Calculated properties

YScIn2N4 [Pm] / PET-OMAD-S (machine-learned potential) / polycrystalline shear modulus in the Voigt-Reuss-Hill approximation 95.03 GPa / Young's modulus (Voigt–Reuss–Hill average) 241.2 GPa / Hill-averaged Poisson ratio 0.269 / isotropic aggregate VP 6.607 km/s / vt (polycrystal) 3.715 km/s / elastic Debye temperature θD 528.2 K
TiTa [Cmmm], -2.4% uniaxial strain parallel to [100] / PBEsol / density of states within about 0.2 eV of the Fermi energy 1.767 states/eV per atom / mean Fermi speed 3.530 10⁵ m/s